r2SCAN gives GeTe2O6 in C2/c an electrons per atom (filled shells, Te 5p) of 1.8, a band centre from the valence band top (filled shells, Te 5p) of -4.43 eV, an electrons per atom (filled shells, O 2p) of 5.0 and a band centre from the valence band top (filled shells, O 2p) of -2.90 eV. r2SCAN predicts that Ca2Ir3Ge4 in Cmce has an electrons per atom (filled shells, Ir 5d) of 8.2, a band centre from the Fermi level (filled shells, Ir 5d) of -3.04 eV, an electrons per atom (filled shells, Ge 4s) of 1.5, a band centre from the Fermi level (filled shells, Ge 4s) of -9.12 eV, an electrons per atom (filled shells, Ge 4p) of 3.0 and a band centre from the Fermi level (filled shells, Ge 4p) of -3.69 eV. r2SCAN+rVV10 gives Rb3LaSb2Te6 in C2/m an electrons per atom (filled shells, Rb 4p) of 6.0, a band centre from the valence band top (filled shells, Rb 4p) of -11.14 eV, an electrons per atom (filled shells, La 5d) of 1.8, an electrons per atom (filled shells, La 4f) of 0.2, a band centre from the valence band top (filled shells, La 4f) of -0.79 eV and an electrons per atom (filled shells, Sb 5s) of 2.0. r2SCAN gives cesium trifluorozincate in P63/mmc an electrons per atom (filled shells, Cs 5p) of 6.0, a band centre from the valence band top (filled shells, Cs 5p) of -5.05 eV, an electrons per atom (filled shells, Zn 3d) of 10, a band centre from the valence band top (filled shells, Zn 3d) of -2.88 eV, an electrons per atom (filled shells, F 2p) of 5.8 and a band centre from the valence band top (filled shells, F 2p) of -1.94 eV. r2SCAN predicts that K4Ru(NO2)6 in R-3 has an electrons per atom (filled shells, O 2p) of 4.5 and a band centre from the valence band top (filled shells, O 2p) of -3.57 eV. r2SCAN+U gives Pb2Cu3B4O11 in P2/c an electrons per atom (filled shells, B 2p) of 1.0, a band centre from the valence band top (filled shells, B 2p) of -5.56 eV, an electrons per atom (filled shells, O 2p) of 5.0 and a band centre from the valence band top (filled shells, O 2p) of -3.63 eV. r2SCAN+rVV10 predicts that RbKNbBr6 in P-31c has an electrons per atom (filled shells, Rb 4p) of 6.0, a band centre from the valence band top (filled shells, Rb 4p) of -10.94 eV, an electrons per atom (filled shells, K 3p) of 6.0, a band centre from the valence band top (filled shells, K 3p) of -13.61 eV, an electrons per atom (filled shells, Nb 4d) of 3.6 and an electrons per atom (filled shells, Br 4p) of 5.4. r2SCAN+rVV10 gives Y2AlTe in Cmcm an electrons per atom (filled shells, Te 5p) of 4.5 and a band centre from the Fermi level (filled shells, Te 5p) of -4.08 eV. r2SCAN gives Ta2Mn3Ir in R-3m an electrons per atom (filled shells, Ta 5d) of 4.1, a band centre from the Fermi level (filled shells, Ta 5d) of -2.29 eV, an electrons per atom (filled shells, Mn 3d) of 5.7, a band centre from the Fermi level (filled shells, Mn 3d) of -2.85 eV, an electrons per atom (filled shells, Ir 5d) of 7.9 and a band centre from the Fermi level (filled shells, Ir 5d) of -3.89 eV. r2SCAN gives Rb2ThSi3O9 in P63/m an electrons per atom (filled shells, Si 3p) of 0.9, a band centre from the valence band top (filled shells, Si 3p) of -3.95 eV, an electrons per atom (filled shells, O 2p) of 5.1 and a band centre from the valence band top (filled shells, O 2p) of -2.15 eV. r2SCAN+U predicts that CdNiSnO4 in Imma has an electrons per atom (filled shells, Cd 4d) of 9.9, a band centre from the valence band top (filled shells, Cd 4d) of -7.04 eV, an electrons per atom (filled shells, Ni 3d) of 8.2, a band centre from the valence band top (filled shells, Ni 3d) of -2.66 eV, an electrons per atom (filled shells, Sn 5s) of 0.7 and a band centre from the valence band top (filled shells, Sn 5s) of -6.96 eV. r2SCAN gives Pt6In5B2 in P-62m an electrons per atom (filled shells, B 2p) of 2.5 and a band centre from the Fermi level (filled shells, B 2p) of -5.84 eV. r2SCAN+rVV10 predicts that As2Te3O11 in P-1 has an electrons per atom (filled shells, Te 5p) of 1.8, a band centre from the valence band top (filled shells, Te 5p) of -4.48 eV, an electrons per atom (filled shells, O 2p) of 5.0 and a band centre from the valence band top (filled shells, O 2p) of -2.87 eV. r2SCAN gives TiMo2S4 in C2/m an electrons per atom (filled shells, Ti 3d) of 2.9, a band centre from the Fermi level (filled shells, Ti 3d) of -2.39 eV, an electrons per atom (filled shells, Mo 4d) of 5.2, a band centre from the Fermi level (filled shells, Mo 4d) of -3.65 eV, an electrons per atom (filled shells, S 3p) of 4.5 and a band centre from the Fermi level (filled shells, S 3p) of -4.97 eV. r2SCAN+rVV10 gives SrCa5Br12 in C2/m an electrons per atom (filled shells, Br 4p) of 5.7 and a band centre from the valence band top (filled shells, Br 4p) of -1.30 eV. r2SCAN predicts that Au3AlBi2 in Pm has an electrons per atom (filled shells, Bi 6p) of 3.2 and a band centre from the Fermi level (filled shells, Bi 6p) of -3.27 eV.